Calculated properties

Within DFT (r2SCAN), fluorite CaF₂ ([001] axis strained uniaxially by +0.5%) is found to have an elastic strain energy of -0.062 meV atom⁻¹ and a uniaxial normal stress (compression negative) of 0.758 GPa. Within PET-OMAD-S (machine-learned potential), 3C-SiC (biaxial ε∥ = -2.4%, (001) plane) is found to have an elastic strain energy of 15.85 meV atom⁻¹ and a mean in-plane stress (negative in compression) of -10.54 GPa. Within DFT-PBEsol, wurtzite GaN (+1.5% (0001) biaxial strain, out-of-plane dimension fixed) is found to have an elastic strain energy of 6.122 meV atom⁻¹. Within CHGNet 0.3.0 (machine-learned potential), rock-salt SrS in Fm-3m (+3% shear deformation between [001] and [110]) is found to have an elastic strain energy of 0.885 meV atom⁻¹ and a stress in shear of 0.339 GPa. Within DFT (LDA), Ca3PCl3 in Pm-3m (+1.5% biaxial strain in the (001) plane) is found to have an elastic strain energy of 4.185 meV atom⁻¹ and a mean in-plane stress (negative in compression) of 1.738 GPa. HfSiC₂ in P3m1 ([1-100] axis strained uniaxially by +3%) was studied in rSCAN, where its elastic strain energy equals 7.790 meV atom⁻¹ and its uniaxial normal stress (compression negative) equals 6.339 GPa. delafossite CuGaO₂ (ε = +3.6% along [0001], all other strain components zero) was studied in DFT-PBEsol, where its elastic strain energy equals 19.90 meV atom⁻¹ and its uniaxial normal stress (compression negative) equals 15.94 GPa. rock-salt PbSe in Fm-3m (ε = +4.5% along [001], all other strain components zero) was studied in DFT-PBEsol, where its elastic strain energy equals 20.24 meV atom⁻¹ and its uniaxial normal stress (compression negative) equals 4.672 GPa. brucite MgH₂O₂ (+3.6% shear deformation between [11-20] and [1-100]) was studied in PET-MAD-S 1.6+D3(BJ) (machine-learned potential), where its elastic strain energy equals 1.971 meV atom⁻¹ and its stress in shear equals 2.296 GPa. ε-Ti2N in P42/mnm (+1.6% uniaxial strain along [110]) was studied in GFN1-xTB (tight binding), where its elastic strain energy equals 0.848 meV atom⁻¹ and its uniaxial normal stress (compression negative) equals 1.334 GPa. CdAs2 in I4122 (-1.6% biaxial strain in the (001) plane) was studied in PBE+D3, where its elastic strain energy equals 2.154 meV atom⁻¹ and its mean in-plane stress (negative in compression) equals -0.876 GPa. Within DFT-PBE, hexagonal InN (+3.6% (0001) biaxial strain, out-of-plane dimension fixed) is found to have an elastic strain energy of 33.87 meV atom⁻¹ and a mean in-plane stress (negative in compression) of 8.877 GPa. w-AlN (biaxial ε∥ = -1.5%, (0001) plane) was studied in PET-MAD-S 1.6+D3(BJ) (machine-learned potential), where its elastic strain energy equals 6.832 meV atom⁻¹ and its mean in-plane stress (negative in compression) equals -7.303 GPa. Within PET-MAD-S 1.6+D3(BJ) (machine-learned potential), zinc-blende GaAs in F-43m (biaxial ε∥ = +3%, (001) plane) is found to have an elastic strain energy of 12.45 meV atom⁻¹ and a mean in-plane stress (negative in compression) of 2.921 GPa. Within PET-MAD-S 1.6+D3(BJ) (machine-learned potential), GaAl₂BN₄ in I-42m (biaxial ε∥ = -0.8%, (100) plane) is found to have an elastic strain energy of 1.261 meV atom⁻¹ and a mean in-plane stress (negative in compression) of -2.899 GPa. GaBP₂ in P3m1 (biaxial ε∥ = +1%, (0001) plane) was studied in MS2, where its elastic strain energy equals 2.367 meV atom⁻¹ and its mean in-plane stress (negative in compression) equals 2.499 GPa. rhombohedral NaN₃ (biaxial ε∥ = -0.8%, (0001) plane) was studied in r2SCAN+rVV10, where its elastic strain energy equals 0.340 meV atom⁻¹ and its mean in-plane stress (negative in compression) equals -0.409 GPa. Within DFT (LDA), zinc-blende CdTe in F-43m (biaxial ε∥ = +0.75%, (111) plane) is found to have an elastic strain energy of 0.776 meV atom⁻¹ and a mean in-plane stress (negative in compression) of 0.585 GPa. Within rev-vdW-DF2, BN in Fmm2 (biaxial ε∥ = -1%, (010) plane) is found to have an elastic strain energy of 6.279 meV atom⁻¹ and a mean in-plane stress (negative in compression) of -11.24 GPa. Within PET-MAD-S 1.6 (machine-learned potential), zinc-blende ZnSe (biaxial ε∥ = +2%, (110) plane) is found to have an elastic strain energy of 6.785 meV atom⁻¹ and a mean in-plane stress (negative in compression) of 2.316 GPa. Within Stillinger-Weber (force field), zinc-blende ZnS (ε = +2% along [110], all other strain components zero) is found to have an elastic strain energy of 2.474 meV atom⁻¹ and a uniaxial normal stress (compression negative) of 2.013 GPa. delafossite CuAlO₂ in R-3m (biaxial ε∥ = -1%, (0001) plane) was studied in PET-OMat-S (machine-learned potential), where its elastic strain energy equals 2.174 meV atom⁻¹ and its mean in-plane stress (negative in compression) equals -3.492 GPa. GaBAs₂ in R3m (ε = +3% along [0001], all other strain components zero) was studied in DFT (r2SCAN), where its elastic strain energy equals 11.25 meV atom⁻¹ and its uniaxial normal stress (compression negative) equals 6.461 GPa. Within DFT-PBEsol, calcium carbide (CaC₂) in I4/mmm (biaxial ε∥ = +0.8%, (100) plane) is found to have an elastic strain energy of 0.894 meV atom⁻¹ and a mean in-plane stress (negative in compression) of 1.395 GPa.